ScV2Ge (P4mm) by r2SCAN => E_f -0.3 eV/atom
P2SeS4 (I-4) by r2SCAN => mass per unit volume 2.48 g cm⁻³, ΔE vs. competing phases 53 meV/atom, cohesive energy of the solid 3.16 eV/atom
NbSi(111) surface (Cmcm) by r2SCAN => WF 4.5 eV
BaSrHf2N4 (P4/nmm) by r2SCAN => magnetic moment per atom 0.0 μB/atom
NaMnFeO3 (P1) by r2SCAN+U => volume per atom 13 Å3/atom
Sr2YBiSe5 (Pnma) by r2SCAN => mass per unit volume 5.40 g cm⁻³, ΔE vs. competing phases 35 meV/atom, cohesive energy of the solid 4.28 eV/atom
4H-AlN by r2SCAN, quasi-harmonic to first order => r2SCAN-calculated average linear thermal expansivity at T = 300 K 3.1 ×10⁻⁶ K⁻¹, r2SCAN average linear TEC in the range 300–1000 K 5.0 ×10⁻⁶ K⁻¹, r2SCAN-calculated mean Grüneisen constant at 300 K 0.81, r2SCAN thermal pressure coefficient at 300 K 1.91 MPa/K [expt.: AlN (wurtzite, P63mc): linear thermal expansion coefficient = 4.4 10⁻⁶/K (ceramic, 298 to 673 K)]
Sc2MoO5 (P4/m) by r2SCAN => volume per atom 11 Å3/atom
Ti3ZnN (Cmcm) by PBEsol+DMFT at 600 K with a fixed double counting, paramagnetic => calculated paramagnetic-phase band gap from dynamical mean-field theory 0.0 eV, correlation-induced mass enhancement calculated with DMFT 1.18, γ_DMFT per f.u. 11.1 mJ/(mol K²), largest single-axis instantaneous local moment from dynamical mean-field theory 1.62 μB, largest long-time local moment (z component, paramagnetic DMFT) 0.15 μB
Ba2TiF6 (Pbca) by r2SCAN+U => magnetic moment per atom 0.0 μB/atom
ZrTi3Cr2Mn6 (P3m1) by r2SCAN => mass per unit volume 6.31 g cm⁻³, ΔE vs. competing phases 28 meV/atom, cohesive energy of the solid 3.93 eV/atom, electronic DOS g(E_F) 0.82 per eV per atom
CoIrZn2 (I4/mmm) by r2SCAN => maximum atomic magnetic moment μ_max 1.87 μB, magnetisation μ_0M 0.00 T, spin polarization ratio at the Fermi energy (absolute value) 0.00 %, ferromagnetic stabilization energy relative to the lowest competing magnetic order -41 meV per magnetic atom